Computed values

When Au on Si's site next to C on Si's site in diamond cubic Si [Fd-3m] (charge 0, spin 1/2, about Cs symmetry, nucleus: Si with 4 Si at 2.35 to 2.38 Å, 5.86 Å from the atom with the most spin, mean of 2 alike) is calculated with HSE06 hybrid DFT, the atomic spin population (Voronoi partitioning) is 0.034 electrons, the atomic s spin population ρ_s (PAW sphere) is 0.002 electrons, the N_p↑ − N_p↓ in the atom's PAW sphere is 0.011 electrons and the N_d↑ − N_d↓ in the atom's PAW sphere is 0.002 electrons.